compound  case  theory  remark  result
Fm-3m LuS(100) on P6/mmm Li3N(10-10)  -  r²SCAN+rVV10 with HSE06 band edges  this method failed a lab check: a barrier's change between two metals on one substrate  electron barrier -0.19 eV; hole barrier 2.20 eV
Si→Ge substitution at the TiN(111)/Si(111) junction interface  impurity sheet density 1.95×10¹⁴ cm⁻²  HSE06 hybrid DFT  an idealized interface; the same calculation in r2SCAN failed its lab check  electron barrier 0.25 eV; hole barrier 0.90 eV
Si (110) with a CaSi overlayer  -  r²SCAN with HSE06 band edges  -  electron barrier 0.53 eV; hole barrier 0.59 eV
β-Ga2O3 (001) with a PtGe2 overlayer  -  r²SCAN with HSE06 band edges  this method failed its lab check  electron barrier 1.12 eV; hole barrier 3.06 eV
Cmcm TiSi2(010) on I-42d AgInTe2(110)  -  r²SCAN+rVV10 with HSE06 band edges  this method failed a lab check: a barrier's change between two metals on one substrate  electron barrier 0.14 eV; hole barrier 0.66 eV
InGaAs2 (001) with a LaCu2 overlayer  -  r²SCAN with HSE06 band edges  this method failed its lab check  electron barrier -0.21 eV; hole barrier 0.73 eV
Ru (0001)/Hf-terminated orthorhombic perovskite-type SrHfO3 (010)  -  r²SCAN+rVV10 with HSE06 band edges  -  electron barrier 2.55 eV
Im-3m Mo(110) on P4mm BaTiO3(100)  -  r²SCAN+rVV10 with HSE06 band edges  this method failed a lab check: a barrier's change between two metals on one substrate  electron barrier 0.20 eV; hole barrier 3.08 eV
InP3 on Ge(001)  -  r²SCAN with HSE06 band edges  this method failed its lab check  electron barrier 0.40 eV; hole barrier 0.25 eV
interstitial H at the Ag(110)/GaAs(110) interface  impurity sheet density 2.2×10¹⁴ cm⁻²  HSE06 hybrid DFT  another sort of site lies lower; an idealized interface; the same calculation in r2SCAN failed its lab check on Si and Ge  electron barrier 0.95 eV; hole barrier 0.40 eV
diamond (110) with a ZrB2 overlayer  -  r²SCAN with HSE06 band edges  this method failed its lab check  electron barrier 4.18 eV; hole barrier 1.12 eV
C49-TiSi2 on InAlAs2(001)  -  r²SCAN with HSE06 band edges  this method failed a lab check: a barrier's change between two contacts on one III–V crystal; this method failed a lab check: a barrier's change between two nitrides or other such compounds on Si or Ge  electron barrier 0.50 eV; hole barrier 0.86 eV
InP (001) with a NiAl overlayer  -  r²SCAN with HSE06 band edges  this method failed a lab check: a barrier's change between two contacts on one III–V crystal; this method failed a lab check: a barrier's change between two nitrides or other such compounds on Si or Ge  electron barrier 0.37 eV; hole barrier 0.97 eV
P213 CoSi(110) on F-43m ZnS(110)  -  r²SCAN+rVV10 with HSE06 band edges  this method failed a lab check: a barrier's change between two metals on one substrate  electron barrier 1.28 eV; hole barrier 2.12 eV
Fd-3m YIr2 (111)/P42/mnm GeO2 (101) contact  -  r²SCAN+rVV10 with HSE06 band edges  this method failed a lab check: a barrier's change between two metals on one substrate  electron barrier 0.58 eV; hole barrier 3.17 eV
F-43m NiMnSb(111) on R3m MoS2(0001)  -  r²SCAN+rVV10 with HSE06 band edges  this method failed a lab check: a barrier's change between two metals on one substrate  electron barrier 0.50 eV; hole barrier 0.91 eV